First-principles data

r²SCAN + Boltzmann transport with a constant mean free path predicts that L10 RhV (r2SCAN lattice parameters and atomic positions) (remark: not checked against measurements; the lattice has imaginary phonons at 295 K in one or more functionals) has a three-axis average of the transverse orbital MR at a field-mean free path product of 100 T nm of 0.39 %, a three-axis average of the transverse orbital MR at a field-mean free path product of 1000 T nm of 11 %, a longitudinal orbital MR (three-axis average, field × mean free path = 100 T nm) of 0.16 % and a longitudinal orbital MR (three-axis average, field × mean free path = 1000 T nm) of 4.8 %.

r²SCAN with spin–orbit coupling + Boltzmann transport with a constant mean free path gives Cs (space group Im-3m) (r2SCAN lattice parameters and atomic positions) (remark: not checked against measurements) a three-axis average of the transverse orbital MR at a field-mean free path product of 100 T nm of 0.010 %, a three-axis average of the transverse orbital MR at a field-mean free path product of 1000 T nm of 0.34 %, a longitudinal orbital MR (three-axis average, field × mean free path = 100 T nm) of 0.007 % and a longitudinal orbital MR (three-axis average, field × mean free path = 1000 T nm) of 0.22 %.

r²SCAN + Boltzmann transport with a constant mean free path gives Heusler AlVNi2 (r2SCAN lattice parameters and atomic positions) (remark: not checked against measurements; the lattice has imaginary phonons at 295 K in one or more functionals) a three-axis average of the transverse orbital MR at a field-mean free path product of 100 T nm of 0.60 %, a three-axis average of the transverse orbital MR at a field-mean free path product of 1000 T nm of 33 %, a longitudinal orbital MR (three-axis average, field × mean free path = 100 T nm) of 0.24 % and a longitudinal orbital MR (three-axis average, field × mean free path = 1000 T nm) of 5.0 %.

r²SCAN + Boltzmann transport with a constant mean free path gives RhHfSi (space group Pnma) (r²SCAN meta-GGA geometry, axes labelled c, a, b from longest to shortest) (remark: not checked against measurements) a three-axis average of the transverse orbital MR at a field-mean free path product of 100 T nm of 1.1 %, a three-axis average of the transverse orbital MR at a field-mean free path product of 1000 T nm of 32 %, a longitudinal orbital MR (three-axis average, field × mean free path = 100 T nm) of 0.57 % and a longitudinal orbital MR (three-axis average, field × mean free path = 1000 T nm) of 15 %.